Simulation summary

According to r2SCAN, Sc3AsS3 (Cm) (remark: doubtful) has a hole effective mass (harmonic mean over directions) of 1.920 mₑ.
According to r2SCAN+D3(BJ)-ATM, C2H2BClF3N (P-1) (at 0.5 GPa) (remark: doubtful) has a hole effective mass (harmonic mean over directions) of 4.576 mₑ.
According to LDA, ilmenite-type zinc metatitanate (R-3, rhombohedral) (+0.5% uniaxial strain along [0001]) has a hole effective mass (harmonic mean over directions) of 1.407 mₑ.
According to r2SCAN+D4+SOC, monoclinic C2N2O6S2 (C2/c, monoclinic) (at 6 GPa) (remark: doubtful) has a hole effective mass (harmonic mean over directions) of 4.580 mₑ.
At the PBEsol level, rhombohedral Ni3ZnO7 (R-3, rhombohedral) (remark: doubtful) shows a hole effective mass (harmonic mean over directions) of 5.407 mₑ.
At the LDA level, CdMgSeTe (Pmn21) (on the lattice of HgMgSeTe) shows a hole effective mass (harmonic mean over directions) of 0.491 mₑ.
At the MS2 level, tetragonal Be2CuScTe4 (I-42m, tetragonal) (on the lattice of Be2CuGaTe4) shows a hole effective mass (harmonic mean over directions) of 0.740 mₑ.
At the optB88-vdW level, orthorhombic BaSe2Mo2O11 (Cmc21, orthorhombic) (+1.5% biaxial strain in the (010) plane) (remark: doubtful) shows a hole effective mass (harmonic mean over directions) of 5.324 mₑ.